DFT results

Formula, System, Theory, Remark, NQCC C_Q for Ga-71 [MHz], Quadrupolar asymmetry
amorphous InGaZnO4 of low density (5.53 g/cm³), "Ga atom (neighbours O at 1.86, 1.93, 1.94 and 2.10 Å; H at 1.74 Å; nearest metal Zn at 3.14 Å; 1.74 Å from the defect) at interstitial H (charge -1; as H on metal; nearest metals Ga at 1.7 Å, Zn at 1.8 Å, Zn at 2.1 Å, Zn at 3.3 Å and Ga at 3.7 Å)", r2SCAN, such values missed their lab check; a learned potential made the glass; usually not the lowest form at this charge; includes a lasting rearrangement of the glass, -7.6, 0.45